Computed values

Task: estimate the HSE06-D3(BJ)//r2SCAN+rVV10 result for the reaction O-H* + O-Nb(OEt)4* → (O)2Nb(OEt)3* + EtOH (later ligand exchange; following O-H* + Nb(OEt)5 → O-Nb(OEt)4* + EtOH; the grafted Nb is bonded to one O and one OH of the surface) on amorphous SiO2 with 4.1 OH per nm² (1.45 nm² cell) (remark: one patch of a glass that a learned potential made).
Answer: vacuum-aligned lowest empty level of the slab after reaction and purge of any gaseous product -2.01 eV

Task: estimate the HSE06-D3(BJ)//r2SCAN+rVV10 result for the reaction Si-H* + AlCl3 → Si-Cl* + AlHCl2 (ligand's swap with surface hydrogen) on Si(100)-(2×1), with one H on each dimer atom (1.18 nm² cell) (remark: its k-points omit Γ, so the gap may be too wide).
Answer: vacuum-aligned lowest empty level of the slab after reaction and purge of any gaseous product -3.61 eV

Q: What does HSE06-D3(BJ)//r2SCAN+rVV10 give for the reaction O-H* + SiHMe(OEt)2 → O-SiHMe(OEt)* + EtOH (first ligand exchange) on hydroxylated α-Al2O3(0001), with 15.3 bridging OH per nm² (1.37 nm² cell)?
A: The vacuum-aligned lowest empty level of the slab after reaction and purge of any gaseous product is -0.63 eV.

Task: estimate the r2SCAN+rVV10 result for the etch step (*Ge)GeHCl2 + H2O(g) → *GeH + GeHCl2(OH)(g) (H2O breaking the last Ge-Ge back bond) on H-covered Ge(111) with one adatom bound to each topmost Ge (1.25 nm² cell) (remark: its k-points omit Γ, so the gap may be too wide).
Answer: lowest unoccupied eigenvalue of the reacted slab, referenced to the vacuum level, with no gas-phase products present -3.20 eV

Task: estimate the r2SCAN+rVV10 result for the etch step (*C)2(*CH)CH + HF(g) → (*C)2(*CH)CF + H2(g) (HF replacing H) on diamond(100)-(2×1):H, one H per dimer carbon atom (1.01 nm² cell) (remark: its k-points omit Γ, so the gap may be too wide).
Answer: lowest unoccupied eigenvalue of the reacted slab, referenced to the vacuum level, with no gas-phase products present -0.58 eV